amorphous In-Ga-Zn-O (In:Ga:Zn = 1:3:6), Zn atom (bonded to 4 O; 2.39 Å from the defect) at interstitial H (charge +1; as a hydroxyl; nearest metals Zn at 2.4 Å, Zn at 2.4 Å, Zn at 2.6 Å, Ga at 2.8 Å and Zn at 2.8 Å) by LAK on r2SCAN geometries (remark: such values missed their lab check; a learned potential made the glass; includes a lasting rearrangement of the glass) → quadrupole coupling C_Q of ⁶⁷Zn -28.1 MHz
amorphous In-Ga-Zn oxide (In:Ga:Zn = 10:1:1), O atom (bonded to 3 In and 1 Ga; 3.25 Å from the defect) at an O vacancy (charge +2; the missing O was bonded to 2 In and 1 Ga; nearest metals Ga at 1.3 Å, In at 2.4 Å, In at 2.5 Å, Zn at 2.9 Å and In at 3.3 Å) by LAK on r2SCAN geometries (remark: such values missed their lab check; a learned potential made the glass; includes a lasting rearrangement of the glass) → quadrupole coupling C_Q of ¹⁷O -2.81 MHz
initially bare cubic TaN(100), then modified (added Cl: 2.6 per nm²), recoil ejection of Cl from the surface, outermost Cl atom with 1 Cl-Ta bond to the surface, recoil along the outward surface normal, 0.77 nm² cell, 0 K by r2SCAN molecular dynamics (remark: not checked against measurements; the fragment may still share charge with the slab where its flight was stopped; from the kinematics of one elastic head-on hit from behind, so not a sputtering threshold) → minimum He ion energy to give the threshold recoil 12.3 eV, minimum Ne ion energy to give the threshold recoil 4.87 eV, minimum Ar ion energy to give the threshold recoil 4.52 eV, minimum Kr ion energy to give the threshold recoil 5.39 eV, minimum Xe ion energy to give the threshold recoil 6.72 eV, minimum electron energy to give the threshold recoil 68.2 keV
H-passivated Si(001)-2×1, band of the wag of BH2 bonded to two Si (mixed with the antisymmetric Si-B stretch of BH2 bonded to two Si; one mode per cell) at the reacting site after the step BH3(g) + H* → BH2* + H2(g) (at a surface Si atom), supercell cross-section 2.4 nm² by rev-vdW-DF2 (remark: other bonds also changed, which the equation doesn't show; the product may have lower forms) → harmonic wavenumber 750 cm-1
O-deficient site (V_O) with added F close to the a-HfO2/a-Al2O3 interface, d_int = 0.1 Å (in a-Al2O3, from interface #1) by HSE06 (remark: one site in one model; the defect moves or rebonds away from this site; a lower structure may be missing; includes a wider rearrangement of the stack; not checked against measurements) → passivation reaction energy (negative if exothermic) exchanging atoms with F2 molecules (Fermi level at mid-gap of amorphous HfO2) -3.24 eV, passivation reaction energy (negative if exothermic) from HF, releasing 1/2 H2 (Fermi level at mid-gap of amorphous HfO2) -0.34 eV
OH⁻-induced splitting of the Si–Si linkage in SiH2F-SiH3 (a molecular model of silicon) in water with N(CH3)4⁺ present, associative mechanism, 3 additional explicit waters, preformed etchant complex at 1 mol/L by PBE0-D3(BJ)/SMD//B3LYP-D4 (remark: this method missed its lab check; the change with temperature is unreliable; rough, as its top isn't a saddle) → log10 of the Eyring rate per bond in s⁻¹ (80 °C, 1 mol/L of preassociated etchant) 7.8
a-Ga-Zn-O (cation ratio Ga:Zn = 5:1), Ga atom (with a share of the trapped electrons; neighbours O at 1.85, 1.87 and 1.89 Å; nearest metal Ga at 2.39 Å; 3.36 Å from the defect) at interstitial H (charge -1; as a hydroxyl; nearest metals Ga at 2.3 Å, Ga at 2.5 Å, Ga at 2.6 Å, Zn at 2.7 Å and Ga at 2.9 Å) by HSE06 ΔSCF on r2SCAN geometries (remark: not checked against measurements; a learned potential made the glass; metals trap two of the electrons; without the cell's charged background, about 0.2 eV higher per unit of positive charge) → core-level Ga 2p binding-energy shift (relative to its element's mean in the defect-free film) -0.44 eV
4H-SiC, molybdenum interstitial defect, 4H polytype, charge +3, spin 3/2, about C3v symmetry, nucleus: Si with 4 C at 1.88 to 1.91 Å, 3.69 Å from the atom with the most spin, mean of 3 alike by HSE06 (remark: the ground state is unsure) → net spin on the atom (in its Voronoi cell) 0.011 electrons, net s spin on the atom (in its PAW sphere) 0.001 electrons, net p spin on the atom (in its PAW sphere) 0.003 electrons, net d spin on the atom (in its PAW sphere) 0.002 electrons
nitrided SiO2 on Si(001), O atom (bonded to 2 Si at 1.63 to 1.65 Å with an angle of 168°; 2.9 Å from the defect's centre; 1.3 Å into the amorphous SiO2 from the interface) at a regular Si-Si bond with added N (charge 0; spin moment 1 μB; 1.2 Å into the Si from the interface) in a stack by PBEsol ΔSCF on HSE06 geometries (remark: atoms' shifts narrowly missed their lab check; one small model of the interface) → initial-state part of the O 1s shift (relative to the mean line inside the amorphous SiO2 without the defect) 0.18 eV, final-state (screening) part of the O 1s shift (relative to the mean line inside the amorphous SiO2 without the defect) -0.65 eV
surface reaction SiH2Cl2(ad) → SiH2Cl(ad) + Cl(ad) on the Si termination of tetragonal WSi2(112) in the presence of preadsorbed Si (14.5 atoms per nm²), cell cross-section 1.24 nm^2 by RPBE//rev-vdW-DF2 (remark: the surface itself rearranges; the layer rearranges into a lower form than its reference; the search may have missed a lower arrangement of the layer) → reverse activation barrier from the separately adsorbed products 1.83 eV
amorphous SiO2 with 4.1 OH per nm², band of the bend of OH bonded to Si (mixed with the motion of the slab's own bonds; Si-O stretch of OH bonded to Si; one mode per cell) at the reacting site before the step O-H* + SiMe3(OEt) → O-SiMe3* + EtOH, 1.5 nm² cell by PBEsol (remark: not checked against measurements; one small patch, and a learned potential made the glass; less sure, as it couples to atoms that were held; rough, from few k-points) → infrared intensity (per cell, summed over both in-plane directions) 360 km/mol
polar orthorhombic (Pca21) ZrO2 with Sc on 6.25% of the cation sites and W on 3.12% of the cation sites, stress-free, one quasi-random Zr29Sc2WO64 cell by LDA → mean static permittivity (at fixed strain) 25.0, static permittivity along the long axis a (at fixed strain) 21.5, static permittivity along b (at fixed strain) 27.3, static permittivity along the polar axis c (at fixed strain) 26.3
bilayer of PtSSe (Se-Pt-S from the bottom) on PtSSe (S-Pt-Se from the bottom) in AbC AbC stacking, site letters run upward through the stack, cations lowercase and anions uppercase by HSE06 on r2SCAN+rVV10 geometries (remark: not checked against measurements) → valence band maximum relative to the vacuum above (at 0.23 of the way from Γ to K) -6.586 eV, share of the valence band maximum on layer 1 from the bottom 50 %, share of the valence band maximum on layer 2 from the bottom 50 %, conduction band minimum relative to the vacuum above (at 0.50 of the way from Γ to M) -4.902 eV, share of the conduction band minimum on layer 1 from the bottom 50 %, share of the conduction band minimum on layer 2 from the bottom 50 %
(111)-oriented bixbyite Y2O3 with a clean surface, reaction Y* + 3 HCl(g) + N2H4(g) → Y vacancy holding 3 H + YCl3(N2H4)(g) at a top Y atom (originally bonded to 5 O), 1.94 nm^2 surface supercell by r2SCAN+rVV10 (remark: not checked against measurements) → overall reaction energy per atom removed -1.76 eV
hexagonal SiC (4H, P6₃mc) with 1.3×10²¹ Mg atoms/cm³ occupying 2.78% of the Si positions, ordered array of neutral impurities on quasi-cubic (k) sites, 4 nearest-neighbor C, pure host's r2SCAN lattice, local symmetry 3m, spin-orbit coupling neglected by HSE06 on r2SCAN geometries (remark: not checked against measurements; another form is close in energy, and other methods may prefer it; the valence band edge is ill-defined) → calculated mean energy of the lowest minority-spin impurity band in the gap (above the valence band edge) 0.08 eV, calculated bottom of the lowest minority-spin impurity band in the gap (above the valence band edge) -0.02 eV, calculated top of the lowest minority-spin impurity band in the gap (above the valence band edge) 0.55 eV, filling of the lowest minority-spin impurity band in the gap 100 %, share on Mg of the lowest minority-spin impurity band in the gap 6 %, share on Mg's neighbors of the lowest minority-spin impurity band in the gap 46 %
V_O filled by one H in amorphous In-Al-O, In:Al = 2:1, E_F = E_CBM, μ referenced to ½O2 and ½H2 by DD-PBE0 (remark: a learned potential made the glass; not checked against measurements; some of its traps are shallow in r2SCAN, and may ionise in a larger cell; at some sites another trap is over 1 eV lower) → standard deviation over sites of the formation energy (charge -1) 0.78 eV
hydroxylated m-HfO2(-111) with 2.3 terminal and 2.3 bridging OH groups per nm², band of the Hf-O stretch of O bonded to Hf and Si (the higher in wavenumber of 2 such; one mode per cell) at the reacting site after the step O-H* + SiH3(NSi2H6) → O-SiH3* + disilazane, supercell cross-section 1.3 nm² by r2SCAN+rVV10 (remark: not checked against measurements; the product may have lower forms) → infrared intensity (per cell, field normal to the surface) 17 km/mol
gas-phase ion-pair formation e⁻ + YEt2(NH2) → YEt(NH2)⁺ (rearranged) + C2H5⁻ + e⁻ by ωB97M-V//ωB97X-D3(BJ) (remark: not checked against measurements) → thermochemical threshold energy at 0 K 8.23 eV
amorphous In-Ga-Zn-O (In:Ga:Zn = 5:1:3), O atom (bonded to 2 In, 1 Ga and 1 Zn; to 2 In and 2 Zn without the defect; 2.61 Å from the defect) at an O vacancy holding one H (charge -1; as H on metal; the missing O was bonded to 2 In and 2 Zn; nearest metals In at 1.6 Å, In at 2.0 Å, Zn at 2.1 Å, Zn at 3.2 Å and Zn at 3.5 Å) by r2SCAN (remark: such values missed their lab check; a learned potential made the glass; metals trap two of the electrons, and in HSE06 such forms are almost never as stable as charge +1) → quadrupole coupling C_Q of ¹⁷O -1.53 MHz, field-gradient asymmetry η 0.52
aqueous cleavage of the Si-O bond of Si(OH)2F-OH by F⁻ with NH4⁺, associative mechanism, 3 additional explicit waters, preformed etchant complex at 1 mol/L by ωB97M-V/SMD//B3LYP-D4 (remark: this method missed its lab check) → Gibbs energy barrier at 25 °C (largest rise from the reactants or any minimum reached first) 50.1 kJ/mol, log10 of the Eyring rate per bond in s⁻¹ (25 °C, 1 mol/L of preassociated etchant) 4.0
gaseous NbCl4(OSiMe3)⁻, doublet, anion of: tetrachloro(trimethylsiloxo)niobium by ωB97X-D3(BJ) → shortest Nb-Cl distance (center to ligand) 2.353 Å, longest Nb-Cl distance (center to ligand) 2.439 Å, Nb-O distance 1.851 Å, smallest Cl-Nb-Cl angle 88 degrees, largest Cl-Nb-Cl angle 174 degrees, smallest Cl-Nb-O angle 92 degrees
Co (space group P63/mmc), randomly placed interstitial B atoms, 12.0 per 100 lattice sites, begun with parallel moments by PBEsol (remark: from only two cells; many defects may have changed form on relaxing; a cell changed shape, which a film might not allow) → typical distance from B to the nearest B 2.54 Å, typical distance from B to the nearest Co 1.92 Å, typical distance from Co to the nearest Co 2.34 Å
reaction Si2H6* → 2 SiH3* on Ru(10-15) precovered with 2.4 Me-amd per nm², 1.69 nm² cell, Me-amd: N,N'-dimethylacetamidinate by harmonic transition-state theory on RPBE//rev-vdW-DF2 (remark: an adsorbed state may be short-lived; the barrier may be far too high, as the path may not begin at the reactant's lowest pose; only an estimate, as no saddle converged) → log10 of the backward rate constant in s⁻¹ (300 °C, per site at unit coverages) -2.0
a Ga vacancy near the interface of HfO2 on GaN(0001), 0.9 Å into the GaN from interface 1, the Ga face, (0001), of GaN against HfO2, at a site bonded to 3 N + 1 O, Fermi level at the VBM of GaN, against α-Ga by r2SCAN (remark: one site in one model; not checked against measurements) → formation energy (charge -1) 7.65 eV, formation energy (charge -2) 8.79 eV, formation energy (charge -3) 10.37 eV